Calculated properties

Crystal	Case	Method	Remark	Size of the quadrupole coupling C_Q of ¹¹⁵In (mean over 38 sites where that is In) [MHz]	Size of the quadrupole coupling C_Q of ¹¹⁵In (lowest of 38 sites where that is In) [MHz]	Size of the quadrupole coupling C_Q of ¹¹⁵In (highest of 38 sites where that is In) [MHz]	Scatter (1σ) of the size of the quadrupole coupling C_Q of ¹¹⁵In (over 38 sites where that is In) [MHz]	Size of the quadrupole coupling C_Q of ¹¹⁵In (mean over the 10 sites where it's bonded to 3 O) [MHz]	Size of the quadrupole coupling C_Q of ¹¹⁵In (mean over the 22 sites where it's bonded to 4 O) [MHz]
amorphous InGaZnO4 of low density (5.53 g/cm³)	metal with a share of the trapped electrons at interstitial H (charge -1; with two electrons trapped on metals)	HSE06 on r2SCAN geometries	such values missed their lab check, which had only other elements; a learned potential made the glass; some sites may ionize in a larger cell; some sites aren't minima in HSE06; most sites include a lasting rearrangement of the glass; most sites are probably less stable than at charge +1	284	117	598	103	326	266